DFT results

intermetallic Ru2CoNi3Al6 (space group P3m1, No. 156), neutral Al-on-Ni antisite defect (site 1 of 3), 36-atom supercell, referenced to the pure elements | MACE-MPA-0 (machine-learned potential) | ΔE_f: 1.58 eV
Al2HgSe2Te2 (space group P1, No. 1) | HSE06 | ΔE_f: -0.66 eV/atom
Zr3CoNi2Al3 (space group P-62m) | HISS | volume: 15.5 Å3/atom
intermetallic Co2PtAl3, slab cut parallel to the (110) plane, roughly 8 angstroms thick, using the ordered phase's crystallographic axes, outermost aluminum atoms replaced by silicon | HSE06 | electronic DOS in a window of about ±0.2 eV centered on the Fermi energy: 0.170 states/eV per atom | spin polarization near the Fermi level: 46.26 % | maximum site-projected spin moment: 1.390 μ_B
intermetallic MgCu5 (space group R32, No. 155), (10-10) surface plane, 6.5-Å-thick slab | HSE06 | electronic DOS in a window of about ±0.2 eV centered on the Fermi energy: 0.289 states/eV per atom
PbSnTe2 (lead tin telluride) (space group R3m, No. 160), neutral Te-on-Sn antisite defect, 28-atom supercell, referenced to the pure elements | PBEsol | ΔE_f: 1.30 eV
ordered Al0.25In0.5Ga0.25P0.25As0.75 (space group Cm, No. 8) | PBEsol (remark: doubtful: the gap is so narrow that the bands may be inverted) | orientationally averaged effective hole mass (harmonic average): 0.092 m0
MnRh5Cu2 (space group I4/mmm), (100) surface, 3.8 Å film | PBEsol | surface energy: 2.58 J/m^2
ScCu4P2 (scandium copper phosphide), slab cut parallel to the (11-20) plane, thickness ≈ 8 Å, indices referred to the ordered cell | PBEsol | lattice parameter along the a axis: 6.763 Å | lattice constant b: 7.290 Å | ⟨d_NN⟩: 2.344 Å | height difference Δz between the highest and lowest atoms: 6.020 Å
Ti2NbB4 (titanium niobium boride) (space group Immm, No. 71), Sn substituting for Nb, sublattice concentration 1/5 | optB88-vdW (remark: doubtful: it includes the strain energy of another functional's geometry) | substitution energy: 6.24 eV
FeRhS4 (space group P21/c), (010) surface, 11.0 Å film | PBEsol | net magnetization: 0.05 μB per atom
BaV2MoO8 (barium vanadium molybdenum oxide) (space group C2/m, No. 12) | HSE06 | calculated band-gap energy: 0.53 eV
phi-Al10Mn3, Zn substituting for Mn, sublattice concentration 1/6 | r2SCAN (remark: doubtful) | substitution energy: 1.24 eV
TaNb2N3 (space group P-3m1) | MS1 | electronic DOS in a window of about ±0.4 eV centered on the Fermi energy: 0.190 states/eV per atom
Hf3PtS8 (hafnium platinum sulfide) (space group P2/m, No. 10) | MACE-MPA-0+D3(BJ) (machine-learned potential) (remark: without LO-TO splitting) | highest Γ-point phonon frequency: 335 cm^-1
FeCo3Rh4As8 (iron cobalt rhodium arsenide) (space group Cm, No. 8) | LDA (remark: doubtful: it includes the strain energy of another functional's geometry) | energy of mixing ΔE_mix (reference states: CoRhAs2 and FeRhAs2, both in space group Pmn21): -3.110 meV atom⁻¹